DFT results

PBEsol on r²SCAN+rVV10 geometries run on orthorhombic (Pca2_1) Hf0.5Zr0.5O2(001) ferroelectric capacitor with O-terminated IrO2(100) electrodes at zero bias, 8 cation planes thick, ordered alloy, rutile IrO2 strained to fit the film, abrupt single-domain model, polarization counted from cubic fluorite, with 1/2 O removed for each outermost cation at its top interface, polarized away from the top interface (remark: not checked against measurements; the reference film became distorted at an interface) finished: top-contact Schottky barrier for electrons minus that of the stoichiometric contact = -1.08 eV
PBE0-D3(BJ)/SMD//B3LYP-D4 run on silicon nitride wet-etch step in which aqueous F⁻ with NH4⁺ breaks the Si-N bond of the model cluster Si(NHSiH3)(NH2)2-NH2, 3 further explicit waters, etchant at 1 mol/L, its parts already together, associative path (remark: this method missed its lab check; ωB97M-V's Si-N barriers are far below those from measured etch rates) finished: largest free energy barrier at 25 °C measured from the reactants or any preceding minimum = 43.0 kJ mol⁻¹, log10(k_Eyring/s⁻¹) per bond at 25 °C with 1 mol/L pre-associated etchant = 5.3
harmonic transition-state theory on r²SCAN+rVV10//rev-vdW-DF2 run on reaction Ir(cod)(Cp)* → Ir(cyclo[CCHCHCHCH])(cod)* + H* on Ir(111) precovered with 1.2 (Cp) per nm², 1.61 nm² cell, cod: 1,5-cyclooctadiene (remark: the same calculation in rev-vdW-DF2 missed its lab check on clean surfaces' barriers; may be too fast, as any rise to the separated fragments isn't counted) finished: 200 °C forward rate constant, log10(k/s⁻¹) = 12.1, 300 °C forward rate constant, log10(k/s⁻¹) = 12.2, 400 °C forward rate constant, log10(k/s⁻¹) = 12.3
HSE06 (relaxed in HSE06) + transition-state theory with r²SCAN prefactors run on an interstitial N2 molecule in amorphous Ga-Zn oxide (Ga:Zn = 1:5), mean over sites beside voids (remark: a learned potential made the glass; not checked against measurements; a lower hop is often missed; one hop doesn't show how mobile it is) finished: decimal logarithm of the lowest-barrier N2 hopping rate per second at 100 °C, charge 0 = -7.6, decimal logarithm of the lowest-barrier N2 hopping rate per second at 250 °C, charge 0 = -1.7, decimal logarithm of the lowest-barrier N2 hopping rate per second at 400 °C, charge 0 = 1.5